r2SCAN gives Fr3KHg2F9 in P-3m1 a net magnetic moment μ of 0.1 μ_B/atom.
r2SCAN shifted to the HSE06 gap with spin–orbit coupling predicts that Sr6Bi3P in P21/c has a calculated E_onset − Eg of 0.00 eV, a lowest photon energy with direct absorption coefficient α_dir ≥ 10 μm⁻¹ of 1.57 eV, a coefficient of direct absorption for 589 nm light of 27 per μm and a maximum theoretical PV efficiency for a 0.5-micrometer-thick absorber (direct absorption only) of 16.8 %.
r2SCAN predicts that Ag3Rh(PO4)2 in C2/m has a r²SCAN energy gap without spin-orbit interaction of 1.58 eV.
r2SCAN+rVV10 shifted to the HSE06 gap predicts that Rb2TbErTe4 in P2/m has a static index of refraction (electronic only) of 2.48, a high-frequency dielectric constant of 6.14, a refractive index at a wavelength of 589 nm of 2.77, a long-wavelength birefringence of 0.152, a birefringence value (Δn) at λ = 589 nm of 0.278 and a lowest photon energy with direct absorption coefficient α_dir ≥ 1 μm⁻¹ of 2.87 eV.
r2SCAN predicts that MgAg6Al in P-6m2 has an average Bader volume per Mg atom of 6.1 Å3, an average Bader volume per Ag atom of 19.6 Å3 and an average Bader volume per Al atom of 12.1 Å3.
r2SCAN gives SrBON in P21/c a bulk modulus of 85 GPa.
r2SCAN predicts that BaPd4In2 in I4/mcm has a D(EF) of 0.50 per eV per atom.
r2SCAN+rVV10 predicts that recoil-free γ-ray resonance absorption by europium-151 in EuZrI6 in C2/c has a Eu Mössbauer isomer shift with respect to EuF3 of -11.2 mm/s, a signed quadrupole coupling constant (QCC) of Eu of 3.22 mm/s, a Eu-site Vzz of 2.56 ×10²¹ V/m² and an asymmetry parameter of the electric field gradient at Eu of 0.47.